r²SCAN on r²SCAN+rVV10 geometries run on bare Cu(111), F atom (bonded to P; one of 3 alike) of intact adsorbed PF3, coverage 1.14 per nm² finished: initial-state Bader charge of F (no core hole) = -0.81 e, Bader charge on core-ionised F, counting the hole's positive charge = -0.06 e, extra electrons in the adsorbate's Bader volumes with the core hole relative to the ground state (overestimate of charge transfer) = 0.60